DFT results

| formula | space group | system | functional | remark | work function [eV] | lab value |
|---|---|---|---|---|---|---|
| GeS | - | I substituting for S in a sheet, 1 in 16 | DFT (PBE) | - | 3.41 | - |
| Cu2Ni | I4/mmm | (001)-oriented surface, film thickness 5.3 Å | PW91 | - | 4.48 | - |
| epsilon-NTa | P-62m | (10-10)-oriented surface, film thickness 16.5 Å | DFT (PBE) | - | 4.38 | NTa (phase not stated): work function = 4.3 eV (film, approximate, gate metal) |
| Ge2MoSi4W2 | C2 | (001)-oriented surface, film thickness 20.1 Å | DFT (r2SCAN) | - | 4.44 | - |
| NbS4V | Pm | 2D slab, 2L | DFT-LDA | doubtful | 6.33 | - |
| InCu3O2 | R-3m | (0001) surface, 9.7 Å film | DFT (PBEsol) | - | 4.58 | - |
| Ni2ZnGa | - | (110) film, about 8 Å thick, with Pb for the outermost Ga | DFT (r2SCAN) | - | 4.23 | - |
| orthorhombic PtSi | Pnma | (010)-oriented surface, film thickness 9.1 Å | AM05 | - | 4.94 | PtSi (Pnma): work function = 5.4 eV (300 K) |
| AlInSTe2 | - | iodine replacing tellurium (6-fold site) in a sheet, 7.14% I doping | DFT (PBEsol) | doubtful | 5.38 | - |
| AsGaNiPd | Pmn2_1 | (100)-oriented surface, film thickness 3.5 Å | DFT (PBEsol) | - | 4.52 | - |
| omega-phase Ti | - | (10-10)-oriented surface, film thickness 6.6 Å | DFT (PBEsol) | - | 3.64 | Ti (P63/mmc): work function = 4.33 eV (approximate) |
| Ge2P2Te | P-3m1 | 2D slab, 3L | PBE+D3(BJ) | - | 5.04 | - |
| GaS | - | neutral gallium vacancy in a sheet, 36-atom simulation cell | DFT (PBE) | doubtful | 5.75 | - |
| pyrite-type PdSb2 | - | (001)-oriented surface, film thickness 6.6 Å | DFT (PBE) | - | 4.50 | - |
| ordered Zr0.25Ti0.75N | C2/m | (010)-oriented surface, film thickness 4.6 Å | DFT (PBE) | - | 2.79 | - |
| NbP | I41md | (110) surface, 5.9 Å film | DFT (PBE) | - | 3.66 | - |
| CaMn2Ge2 | I4/mmm | (100) surface, 3.9 Å film | DFT (PBEsol) | - | 4.00 | - |
| VPtSi | F-43m | (110) surface, 6.1 Å film | DFT (PBEsol) | - | 4.73 | - |
| Ru2TaTi | P4/mmm | (110)-oriented surface, film thickness 8.7 Å | DFT (PBEsol) | - | 4.67 | - |
| NbTeSe | - | sheet | hybrid DFT (HSE06) | doubtful: this k-mesh is coarse for a metal | 4.98 | - |
| HfS2Te | P2_1/m | 2D slab, thickness 1 layer | RPBE | - | 4.48 | - |
| C5Ta4Zr | Immm | (010)-oriented surface, film thickness 6.8 Å | DFT (PBE) | - | 3.40 | Ta0.8Zr0.2C (alloy): work function = 4.01 eV (polycrystal, 1800 K, effective work function for A = 120 A/cm2/K2, vacuum hot-pressed, thermionic emission) |
| Si2Ta | - | (0001) slab, roughly 9 angstroms thick | revPBE | - | 4.07 | - |
| B27 BFe | - | (001)-oriented surface, film thickness 4.0 Å | DFT (PBEsol) | - | 4.87 | BFe (Pnma): work function = 3.6 eV |
| TiAu4 | I4/m | (110) surface, 13.7 Å film | WC | - | 5.10 | - |
| CsZrBr3 | P63/mmc | (10-10) surface, 13.8 Å film | DFT (PBEsol) | - | 2.67 | - |
| Ni2TlS2 | I4/mmm | (100) surface, 5.6 Å film | DFT (PBEsol) | - | 4.64 | - |
| bcc Cr | - | (111)-oriented surface, film thickness 11.4 Å | r2SCAN+rVV10 | - | 4.25 | Cr (Im-3m): work function = 4.5 eV (approximate) |
| TaW2 | Fmmm | (001)-oriented surface, film thickness 13.5 Å | DFT (PBEsol) | - | 4.90 | - |
| CsCl-type MgRh | Pm-3m | (110) surface, 8.7 Å film | DFT (PBEsol) | - | 4.31 | - |
| B2Mo | P6_3/mmc | (10-10)-oriented surface, film thickness 10.1 Å | DFT-LDA | - | 4.86 | - |
| As2Si4V3 | C222 | (001)-oriented surface, film thickness 6.4 Å | DFT-LDA | - | 4.70 | - |